Computed values

r2SCAN+rVV10 run on five-coordinate site of α-AlF3(01-12), ligand transfer F* + SiCl4 → Cl* + SiFCl3, which hands Cl to a top Al atom (originally bonded to 5 F; already with 1 Cl in place of as many F), 1.92 nm² supercell (remark: not checked against measurements; other bonds change too; the ligand ends on another atom) finished: reaction energy from the strongest-bound state located to the separated products = 1.11 eV
RPBE//rev-vdW-DF2 run on the reaction CH2NH* → CH2N* + H* on Sc/Si-terminated ScSi(010) (axes c < a < b) (remark: not checked against measurements) finished: reaction energy for separately adsorbed reactants and products = -0.16 eV
rev-vdW-DF2 run on CH3C* → CH2C* + H* on Ir(100) (remark: not checked against measurements) finished: reaction energy for separately adsorbed reactants and products = 0.09 eV
optB88-vdW//rev-vdW-DF2 run on elementary step SiCl2F2* → SiClF2* + Cl* on the Si-terminated (210) surface of HfSi (cell with b < c < a) (remark: not checked against measurements) finished: reaction energy for separately adsorbed reactants and products = -1.81 eV
optB88-vdW//rev-vdW-DF2 run on reaction SiN(CH3)2* → N(CH3)2* + Si* on Ni/Si-terminated NiSi(010) (axes b < a < c) (remark: not checked against measurements) finished: reaction energy for separately adsorbed reactants and products = 0.11 eV
rev-vdW-DF2 run on Zn(C2H5)2F* → Zn(C2H5)2* + F* on W(110) (remark: this method puts whole depositions too far uphill; an adsorbate has partly split) finished: reaction energy for separately adsorbed reactants and products = -0.20 eV
RPBE//r2SCAN+rVV10 run on AlN(10-10) surface, no adsorbates or surface termination groups, reaction ZnEt2 → ZnEt* + Et* (dissociative adsorption), 0.93 nm² supercell (remark: not checked against measurements) finished: product energy referenced to the separated reactants = -1.21 eV
r2SCAN+rVV10 run on amorphous ZnSnO3, reaction Zn-O + H2O → Zn-OH + H-O of one molecule with one Zn-O bond, at one 1.99 Å bond picked as typical, with the attacked Zn bonded to 4 O, and the leaving O to 4 Zn at angles of 90°, 109° and 113° to the bond (remark: this method missed its lab check on reaction energies; a learned potential made the glass; other bonds change too; the search is unsure in glasses with a metal; the energy may include a settling of the glass; the search may have missed a lower form) finished: product-state energy with the free molecule plus empty glass as the zero of energy (negative = more stable) = 1.23 eV
r2SCAN+rVV10 run on densified amorphous SiO2, reaction Si-O + H2 → Si-H + H-O of one molecule with one Si-O bond, at one 1.65 Å bond picked for a low product, with the attacked Si bonded to 4 O, and the leaving O to 2 Si at an angle of 124° to the bond (remark: this method missed its lab check on reaction energies; the glass is a bond-switching model) finished: product-state energy with the free molecule plus empty glass as the zero of energy (negative = more stable) = 0.28 eV
rev-vdW-DF2 run on HCOOH* → CHOH* + O* on Ru(0001) precovered with 1.3 cod nm⁻², 1.59 nm² cell, cod: 1,5-cyclooctadiene (remark: not checked against measurements; an adsorbed state may be short-lived) finished: reaction energy for separately adsorbed reactants and products = -0.52 eV
r2SCAN+rVV10 run on amorphous LaAlO3, reaction La-O + HCl → La-Cl + H-O of one molecule with one La-O bond, at one 2.7 Å bond picked as typical, with the attacked La bonded to 7 O, and the leaving O to 2 Al and 2 La at angles of 77°, 92° and 134° to the bond (remark: this method missed its lab check on reaction energies; a learned potential made the glass; other bonds change too; the search is unsure in glasses with a metal; the molecule falls apart with no barrier; the attacked bond doesn't fully break; includes a lasting rearrangement of the glass) finished: product-state energy with the free molecule plus empty glass as the zero of energy (negative = more stable) = -0.40 eV
r2SCAN+rVV10 run on fluorinated α-Al2O3(0001), with 15.3 F per nm², ligand transfer F* + SiCl4 → Cl* + SiFCl3, which hands Cl to a top Al atom (originally bonded to 3 O and 3 F; already with 2 Cl in place of as many F), 1.37 nm² cell (remark: not checked against measurements; a surface atom is also pulled from its site; the product has a lower form) finished: energy of reaction between the separated reactants and the separated products = 2.10 eV, desorption energy of the product molecule = 0.79 eV